1. CdCu₂O₄ in P2/c, No. 13: HSE06 calculated least direct gap 2.07 eV, calculated band gap with spin-orbit coupling 1.66 eV
2. Fe6AlGe in P-6m2: r2SCAN net magnetic moment 1.88 μB/atom
3. Al₇Cu₂₄Sc in Fm3̄m, No. 225: r2SCAN formation energy -0.17 eV/atom
4. Al₅Cu₂Li₃Se₄S₆ in C222, No. 21, As_{Se}: the study of a defect (r2SCAN, along one configuration coordinate) room-temperature width of the acceptor's emission band 0.39 eV, defect's Huang-Rhys factor 11.2